{"formula": "interstitial Mo inside the layer in free-standing monolayer MoS2 (2H) under 4% biaxial tension", "xc": "r2SCAN+rVV10", "remark": "not checked against measurements", "E_form (neutral, bcc Mo reference) [eV]": 2.72, "formation energy of the neutral defect under Mo-rich conditions [eV]": 2.72, "formation energy of the neutral defect under S-rich conditions [eV]": 5.35}
{"formula": "Ge_Se in free-standing monolayer 2H-WSe2", "xc": "rev-vdW-DF2", "remark": "not checked against measurements", "formation energy when neutral (from diamond-structure Ge and solid Se) [eV]": 3.04}
{"formula": "Mn_W in free-standing monolayer 2H-WS2", "xc": "r2SCAN+rVV10", "remark": "not checked against measurements", "formation energy when neutral (from α-Mn and bcc W) [eV]": 1.98}